DFT results

When orthorhombic Pd<sub>3</sub>Pt<sub>2</sub>NiSi<sub>3</sub> (space group Amm2, orthorhombic) is calculated with GGA-PBEsol, the average bond length from Ni to its 4 closest atoms is 2.349 Å.
When orthorhombic NiCuLa<sub>4</sub>O<sub>8</sub> (space group Cmmm, orthorhombic) is calculated with GGA-PBEsol, the average bond length from Ni to its 4 closest atoms is 1.919 Å.